First-principles data

Calculations on a neutral vacancy on the In sublattice in SnInAu (No. 186) (24-atom supercell, elemental reference states) with TM (remark: doubtful: it includes the strain energy of another functional's geometry) yield a formation energy of 0.85 eV.
Calculations on a (10-10)-oriented surface of Mo3ZrHf2N6 (No. 189) (4.4 Å thick film) with HSE06 (remark: doubtful: it includes the strain energy of another functional's geometry) yield a surface energy of 2.56 J/m2.
Calculations on a (110) film of CdZnS2 (about 10 Å thick ({21-30} on the underlying hexagonal axes), with Se for the outermost S) with r2SCAN yield an ionization potential of 5.91 eV.
Calculations on Sb on the Se site (site 4 of 5) in Pt3HfSe5Te3 (No. 156) (1 out of 15) with rVV10 yield a substitution energy of 0.03 eV.
Calculations on a (11-20) film of Sr2BiI (about 10 Å thick (on the ordered crystal's own axes)) with HSE06 yield a theoretical band gap of 1.28 eV.
Calculations on a (1 0 0)-oriented surface of Ni2PtMo (No. 119) (5.4 Å thick film) with BEEF-vdW (remark: doubtful: it includes the strain energy of another functional's geometry) yield a surface energy of 2.50 J/m2.
Calculations on Te on the I site (site 1 of 2) in Tl2ScKI6 (No. 146) (1 out of 18) with v2-sregTM (remark: doubtful: the moment doesn't fit the electron count, so bands are partly filled on this k-mesh) yield a net spin moment of the cell of 1.203 μB and a largest spin moment on one atom of 0.345 μB.
Calculations on the (0001) surface of Mg6Rh2Pd (P-3m1) (16.9 Å film) with PBEsol yield a surface energy of 1.10 J/m2.
With r2SCAN0, we obtain for VHf2NaF11 (No. 12) a theoretical widest gap near the Fermi level of 5.271 eV, a theoretical gap between filled and empty levels of 5.138 eV and a largest spin moment on one atom of 2.736 μB.
Calculations on the (10-10) surface of LaNi3Si2 (P63/mmc) (6.8 Å film) with r2SCAN yield a work function of 4.26 eV.
Calculations on a neutral O interstitial in CdZn5SeTe5 (P3m1) (48-atom cell, from the pure elements) with BLYP (remark: doubtful: it includes the strain energy of another functional's geometry) yield a formation energy of -0.17 eV.
With PBEsol, we obtain for PdBi2 (No. 225) a density of states within about 0.2 eV of the Fermi level of 0.367 states/eV per atom and a mean Fermi velocity of 8.214 10⁵ m/s.
Calculations on Ti2HfSiO8 (No. 44) with LAK (remark: doubtful: it includes the strain energy of another functional's geometry) yield a formation energy of -3.30 eV/atom.
Calculations on a neutral H interstitial defect in sodium yttrium oxide (No. 15) (32-atom supercell, elemental reference states) with SOGGA (remark: doubtful: it includes the strain energy of another functional's geometry) yield a formation energy of 2.37 eV.
Calculations on neutral S on the Br site in AlSBr (No. 12) (periodic cell with 36 atoms) with r2SCAN+rVV10 yield a net spin moment of the cell of 1 μB and a largest spin moment on one atom of 0.330 μB.
Calculations on K on the Ba site in Sn3Au4Ba2Sb (No. 21) (1 out of 6) with PBEsol yield a substitution energy of 1.71 eV.